formula	symmetry	functional	result
BaSnTe2	P4/mmm	PBEsol	Hill shear modulus 17.44 GPa; isotropic Young's modulus in the Voigt–Reuss–Hill (VRH) scheme 45.29 GPa; highest Γ-point phonon frequency of the simulation cell 139.2 cm⁻¹; Hill-averaged Poisson ratio 0.298; aggregate compressional wave velocity V_P 3.256 km s⁻¹; isotropic aggregate V_S 1.746 km s⁻¹
Cd3HgZn2Te6	P3m1	Stillinger-Weber (force field)	Hill shear modulus 18.95 GPa; isotropic Young's modulus in the Voigt–Reuss–Hill (VRH) scheme 50.07 GPa; elastic constant C11 77.91 GPa; elastic constant C12 35.69 GPa; elastic constant C13 30.33 GPa; elastic constant C33 71.78 GPa